Simulation summary

Formula  Space group  Case  Method  Remark  Result  expt.
CaPd6As4  P-6m2  Zn replacing As (9-fold site), 1 in 12  r2SCAN+SOC  -  substitution energy E_sub -0.69 eV  -
Cs2MgCl4  I4/mmm  (100)-oriented surface, 10.1 Å film  HSE06  -  computed energy gap 5.37 eV  -
Nb3VAu2  Amm2  -  r2SCAN  -  electronic DOS in a window of about ±0.4 eV centered on the Fermi energy 0.688 states/eV per atom; modulus of rigidity (Hill average) 53.18 GPa; Young's modulus E in the Hill approximation 145.5 GPa; E_mix (ref. Nb2Au and V2Au, both Fmmm) 20.19 meV/atom; Hill-averaged Poisson ratio 0.368; longitudinal sound velocity v_l (polycrystalline) 4.636 km/s  -
Rb2AgNbS4  Fddd  (010)-oriented surface, 13.5 Å film  HSE06  -  surface formation energy 0.19 J m-2  -
ordered AlP0.4Sb0.6  R3m  neutral vacant P site (site 1 of 2), 70-atom cell, from the pure elements  SCAN+rVV10  doubtful: it includes the strain energy of another functional's geometry  energy of formation 3.86 eV  -
BaPdP  P-6m2  (11-20)-oriented surface, 8.3 Å film  optPBE-vdW  -  WF 3.28 eV  -
MnIr3Al2  P-3m1  (10-10) surface, 14.7 Å film  PBEsol  -  WF 4.81 eV  -
La2CuSi  R3m  neutral O at an interstitial site, 32-atom cell, from the pure elements  r2SCAN  -  energy of formation -6.14 eV  -
ilmenite NiTiO3  -  -  HSE06  not the ground state  computed largest energy gap near the Fermi level 3.943 eV; computed HOMO-LUMO energy gap ΔE_HL 3.943 eV; highest spin moment of any atom 1.713 μB  ordered moment = 2.25 μB (ilmenite, for Ni)
CsKS  P4/nmm  neutral vacant Cs site, 24-atom cell, from the pure elements  vdW-DF-C09  doubtful: it includes the strain energy of another functional's geometry  energy of formation 3.54 eV  -
CuAg3Hg2Sn2Te8  C2  -  HSE06  doubtful: it includes the strain energy of another functional's geometry  E_mix (ref. Cu2HgSnTe4 and Ag2HgSnTe4, both I-42m) 1.942 meV/atom  -
MoSi2C3  P63mc  neutral Si-on-Mo antisite, 48-atom cell, from the pure elements  PET-OMAD-S (machine-learned potential)  -  energy of formation -0.81 eV  -
Nb2O3  R-3  (0001)-oriented surface, 9.6 Å film  HSE06  -  computed energy gap 0.88 eV  -
CaAuAs  P63mc  -  PBEsol  without LO-TO splitting  highest-frequency Γ mode without LO–TO splitting 211 cm-1  -
Ba2Ag  P-3m1  (10-10) surface, 8.2 Å film  HSE06  -  electronic DOS in a window of about ±0.2 eV centered on the Fermi energy 0.939 states/eV per atom  -
Ga6P5Sb  Cm  -  r2SCAN  -  lattice constant a 6.798 Å; lattice constant b 11.78 Å; length of lattice vector c 6.865 Å  -
ordered Ba1.5Sr0.5CuSi2O7  Cm  -  r2SCAN0  -  computed energy gap 5.28 eV  -
Pu2Zn3Pd  R-3m  -  PBEsol  not the ground state  cell volume per atom 17.8 Å3/atom  -
Ba3Cu4P4  P-3m1  neutral vacant P site (4-fold site), 33-atom cell, from the pure elements  r2SCAN+SOC  doubtful: it includes the strain energy of another functional's geometry  energy of formation 0.52 eV  -
LaTlI  -  neutral vacant La site in a sheet, 24-atom cell, from the pure elements  SevenNet-0 (machine-learned potential)  -  energy of formation 1.67 eV  -
c-Zr3N4  I-43d  Re substituting for Zr, 1 in 12  PBEsol  -  substitution energy E_sub 5.56 eV  -
AcLaTl2TeSe3  Pm  -  PBEsol  -  longitudinal sound velocity v_l (polycrystalline) 2.904 km/s; polycrystalline shear wave velocity 1.603 km/s; Debye temperature Θ_D from the average sound velocity 165.4 K  -
FePS  P21/c  Ru replacing Fe, 1 in 12  r2SCAN+rVV10  -  computed largest energy gap near the Fermi level 0.643 eV; computed HOMO-LUMO energy gap ΔE_HL 0.643 eV  undoped FePS (arsenopyrite type, P21/c): band gap = 0.25 eV (ceramic, thermal gap, from resistivity above 500 K, resistivity vs temperature)
Zr2NbPd  P4/mmm  -  HISS  -  electronic DOS in a window of about ±0.2 eV centered on the Fermi energy 0.677 states/eV per atom; ⟨v_F⟩ 4.954 10⁵ m/s  -